{"formula": "SiO2 on Si0.75Ge0.25(001) strained to Si", "case": "Si dangling bond (backed by two Si and one Ge, a model of the Pb1 centre) near the interface, 1.0 Å into the Si0.75Ge0.25 from interface 1, total charge 0, reaction: Si-H + HF → Si-F + H2", "xc": "r2SCAN + harmonic transition-state theory", "remark": "one path at one site in one model; the products have a lower arrangement; only H's modes are counted; no tunnelling; not checked against measurements", "kinetic isotope effect on the reverse rate constant, kH/kD, at 125 °C": 2.0, "kinetic isotope effect on the reverse rate constant, kH/kD, at 400 °C": 1.9}
{"formula": "regular N atom near the interface of nitrided SiO2 on the polar faces of 4H-SiC", "case": "1.1 Å into the amorphous SiO2 from interface 1, the Si face, (0001), of 4H-SiC against nitrided SiO2, total charge +1, reaction: H in a bond of the channel → H on the interface's N", "xc": "r2SCAN + harmonic transition-state theory", "remark": "one path at one site in one model; the products have a lower arrangement; only H's modes are counted; no tunnelling; not checked against measurements", "kinetic isotope effect on the reverse rate constant, kH/kD, at 125 °C": 4.6, "kinetic isotope effect on the reverse rate constant, kH/kD, at 400 °C": 2.5}
{"formula": "threefold-coordinated Si atom bonded to two Si and one O, close to the interface of HfO2/SiO2 on Si(001)", "case": "0.6 Å into the Si from interface 1, the upper (001) face of Si against SiO2, total charge 0, reaction: Si-H → bare Si + H in a nearby bond", "xc": "r2SCAN + harmonic transition-state theory", "remark": "one path at one site in one model; the products have a lower arrangement; only H's modes are counted; no tunnelling; the same calculation in HSE06 missed its lab check", "kinetic isotope effect on the reverse rate constant, kH/kD, at 125 °C": 1.8, "kinetic isotope effect on the reverse rate constant, kH/kD, at 400 °C": 1.5}
{"formula": "an O vacancy near the interface of amorphous Al2O3 on amorphous In3GaZn2O8", "case": "6.7 Å into the amorphous In3GaZn2O8 from interface 2, total charge +2, reaction: H in the O vacancy + H on a nearby anion → the vacancy + H2", "xc": "r2SCAN + harmonic transition-state theory", "remark": "one path at one site in one model; the end differs between HSE06 and r2SCAN; only H's modes are counted; no tunnelling; not checked against measurements", "kinetic isotope effect on the reverse rate constant, kH/kD, at 125 °C": 2.9, "kinetic isotope effect on the reverse rate constant, kH/kD, at 400 °C": 2.2}